First-principles data

When AsLa4PtS2 [P2/m] is calculated with r2SCAN+rVV10, the Vzz(As) is 1.42 ×10²¹ V/m², the arsenic electric field gradient (EFG) asymmetry parameter is 0.75, the magnitude of the As quadrupole coupling constant is 10.7 MHz and the highest NQR transition frequency for As is 5.82 MHz.

When V3GeN [Cmcm] is calculated with DFT-r2SCAN, the shortest V–N bond length is 1.96 Å and the shortest V–Ge bond length is 2.55 Å.

When Ca2Rh5GaSi2 (calcium rhodium gallium silicide) [P4/mbm] is calculated with DFT-r2SCAN, the R at λ = 450 nm is 43 %, the R at λ = 550 nm is 52 %, the R at λ = 633 nm is 52 % and the R at λ = 650 nm is 52 %.

When LaMnF5 (lanthanum manganese fluoride) [C2/c] is calculated with r2SCAN+U, the hole effective mass along [010] is 13 m_e.